crystal & system & theory & remark & Arrhenius activation energy of molecular desorption (250 °C) [eV] & log10 of the prefactor of molecular desorption in s⁻¹ (250 °C) & log10 of the rate constant of molecular desorption in s⁻¹ (150 °C) & log10 of the rate constant of molecular desorption in s⁻¹ (250 °C) & log10 of the rate constant of molecular desorption in s⁻¹ (350 °C) \\
\hline
bare TiN(100) & (1-ethyl-1,4-cyclohexadiene)(ethylbenzene)ruthenium adsorbed on a full inhibitor layer of trimethoxy(propyl)silane (bound by Si(nPr)(OMe)3 → SiC5H13O2* + CH3O*; 1.7 per nm²), less one molecule per cell,, 1.78 nm² cell & transition-state theory on r2SCAN+rVV10 & not checked against measurements; with estimated vibrations & 1.08 & 19.1 & 6.2 & 8.7 & 10.3 \\